Computed values

[DFT-PBEsol] AgAuO₄Y₂ [P6̄m2, no. 187]: elastic constant C33 = 277.7 GPa, elastic constant C44 = 9.35 GPa
[WC] NaSbSe₂ [R3̄m, no. 166]: elastic constant C33 = 50.28 GPa, elastic constant C44 = 23.74 GPa, Poisson's ratio (Hill average) = 0.253, longitudinal speed of sound in a polycrystal = 3.772 km/s, transverse speed of sound in a polycrystal = 2.168 km/s, elastic Debye temperature = 242.5 K
[DFT-PBE] NbO₆ScSr₂ [P4/mmm, no. 123]: elastic constant C33 = 273.8 GPa, elastic constant C44 = 64.30 GPa, Poisson's ratio (Hill average) = 0.260, longitudinal speed of sound in a polycrystal = 7.237 km/s, transverse speed of sound in a polycrystal = 4.122 km/s, elastic Debye temperature = 571.1 K
[optB88-vdW] ordered Hg₀.₂₅Cd₀.₇₅S₀.₇₅Se₀.₂₅ [P3m1, no. 156]: elastic constant C33 = 80.45 GPa, elastic constant C44 = 11.48 GPa, Poisson's ratio (Hill average) = 0.376, longitudinal speed of sound in a polycrystal = 3.586 km/s, transverse speed of sound in a polycrystal = 1.598 km/s, elastic Debye temperature = 177.7 K
[DFT-PBE] InGaN2 [R-3m]: elastic constant C33 = 381.0 GPa, elastic constant C44 = 95.54 GPa, Poisson's ratio (Hill average) = 0.360, longitudinal speed of sound in a polycrystal = 5.701 km/s, transverse speed of sound in a polycrystal = 2.663 km/s, elastic Debye temperature = 396.7 K
[DFT (LDA)] MgZnAsI [P3m1]: elastic constant C33 = 34.77 GPa, elastic constant C44 = 3.96 GPa, Poisson's ratio (Hill average) = 0.417, longitudinal speed of sound in a polycrystal = 2.999 km/s, transverse speed of sound in a polycrystal = 1.133 km/s, elastic Debye temperature = 126.2 K
[DFT-PBE] ZnSiSe3 [R3c], on the lattice of ZnSiS3: elastic constant C33 = 201.2 GPa, elastic constant C44 = 33.19 GPa
[DFT-PBEsol] ordered AlAs₀.₅Sb₀.₅ [P3m1, no. 156]: elastic constant C33 = 126.4 GPa, elastic constant C44 = 25.71 GPa
[DFT-r2SCAN] Cu2InGaO4 [P-3m1]: elastic constant C33 = 427.4 GPa, elastic constant C44 = 24.40 GPa, Poisson's ratio (Hill average) = 0.361, longitudinal speed of sound in a polycrystal = 5.813 km/s, transverse speed of sound in a polycrystal = 2.712 km/s, elastic Debye temperature = 394.2 K
[DFT-PBE] KAg2PS4 [I-42m]: elastic constant C33 = 33.20 GPa, elastic constant C44 = 16.76 GPa, Poisson's ratio (Hill average) = 0.342, longitudinal speed of sound in a polycrystal = 3.846 km/s, transverse speed of sound in a polycrystal = 1.884 km/s, elastic Debye temperature = 220.2 K
[DFT-PBE] MgNaSb [P4/nmm, no. 129]: elastic constant C33 = 50.42 GPa, elastic constant C44 = 13.07 GPa, Poisson's ratio (Hill average) = 0.260, longitudinal speed of sound in a polycrystal = 3.784 km/s, transverse speed of sound in a polycrystal = 2.157 km/s, elastic Debye temperature = 235.5 K
[DFT-PBEsol] Mg₆O₁₂SeW [R3̄, no. 148]: elastic constant C33 = 227.1 GPa, elastic constant C44 = 81.88 GPa, Poisson's ratio (Hill average) = 0.273, longitudinal speed of sound in a polycrystal = 7.200 km/s, transverse speed of sound in a polycrystal = 4.026 km/s, elastic Debye temperature = 608.7 K